Computed values

HISS gives a Hf_{Y} center in a sheet of CI2Y2 (1/14 substitution) (remark: doubtful) a net spin moment of the cell of 0.500 μB and a largest spin moment on one atom of 0.021 μB.